Simulation summary

Ti4CoCu3 (I4mm), (100) surface, 8.6 Å film by PET-OMat-S (machine-learned potential) => surface energy 1.73 J/m2
BaPt4Ge12 (Im-3), Pd substituting for Pt, 1 in 8 by r²SCAN => substitution energy 0.59 eV
Ga3In5Te8 (I4/mmm, no. 139), Te_{Ga}^{0} center (site 1 of 2), vs. pure elements, 32 atoms/cell by r²SCAN (remark: doubtful) => formation energy 0.56 eV
PtAuSn4 (P4/mmm), (101) surface, 3.8 Å film by AM05 (remark: doubtful: it includes the strain energy of another functional's geometry) => surface energy 0.59 J/m2
HgIn4Te3 (110) surface (P2/c, no. 13), 11.1 Å thick layer by PBEsol => density of states within about 0.2 eV of the Fermi level 0.302 states/eV per atom
AlB2 (P6/mmm), (10-11) surface, 6.1 Å film by HISS (remark: doubtful: it includes the strain energy of another functional's geometry) => surface energy 1.92 J/m2
MgScHfFe (P4mm) by HSE06 => calculated band gap 0.00 eV
In2SbTi5 (100) surface (I4/mmm, no. 139), 6.2 Å thick layer by HSE12s => calculated band gap 0.00 eV
Co2Fe3Ni3 (P4mm, no. 99) by PBEsol => density of states within about 0.2 eV of the Fermi level 1.090 states/eV per atom, spin polarisation near the Fermi level -56.80 %, shear modulus (Hill average) 68.74 GPa, Young's modulus (Hill average) 185.7 GPa, elastic constant C11 372.5 GPa, elastic constant C12 99.94 GPa
Co3IrTe8 (C2/m, no. 12) by rVV10 => formation energy -0.15 eV/atom
FeCo6NiPd (Cm) by MACE-MPA-0 (machine-learned potential) => formation energy 0.04 eV/atom
Ca3Pd4Sn2 (C2/m), (010) surface, 4.5 Å film by vdW-DF2 (remark: doubtful) => density of states within about 0.2 eV of the Fermi level 0.419 states/eV per atom
Al4CoCu2, thin film exposing the (100) face, ca. 12 Å thick, in the ordered crystal's own setting by r²SCAN => calculated band gap 0.00 eV
CrCu2S4 (I-42m, no. 121) by r²SCAN+rVV10 => calculated band gap 0.39 eV
orthorhombic Sb2Se3 (Pnma), sheet, 2 layers by LDA => electron affinity 4.41 eV; vs experiment: Sb2Se3 (Pnma): electron affinity = 4.15 eV
Al2Co5Ir (Amm2, no. 38), V_{Ir}^{0} center, 32-site supercell by r²SCAN => density of states within about 0.4 eV of the Fermi level 0.819 states/eV per atom, spin polarisation near the Fermi level -62.76 %, net spin moment of the cell 33.06 μB, largest spin moment on one atom 1.971 μB
Sc3CP (Cmcm), (110) surface, 13.3 Å film by r²SCAN => surface energy 1.75 J/m2
Bi2CaMn2 (P-3m1, no. 164), Mn_{Bi}^{0} center, 30-site supercell by rMS-RPBEl (remark: doubtful: the moment doesn't fit the electron count, so bands are partly filled on this k-mesh) => calculated gap between filled and empty levels 0.000 eV
Ag2O7P2 (C2/m, no. 12) by PBEsol => density of states within about 0.4 eV of the Fermi level 0.305 states/eV per atom
La6In2N (Fm-3m), (111) surface, 11.6 Å film by PBEsol => surface energy 0.83 J/m2
SnPtO4 (I41md) by LDA (remark: doubtful: it includes the strain energy of another functional's geometry) => formation energy -1.47 eV/atom
C3Hf8N2 (C2/m, no. 12), V_{C}^{0} center (site 2 of 2), 26-site supercell by SCAN+rVV10 => density of states within about 0.4 eV of the Fermi level 0.499 states/eV per atom
BaBiCuSe3 (010) surface (P2_1/m, no. 11), 8.3 Å thick layer by HSEsol => calculated band gap 1.83 eV
HfS4Sr2 (100) surface (Pbam, no. 55), 10.9 Å thick layer by r²SCAN => electron affinity 3.40 eV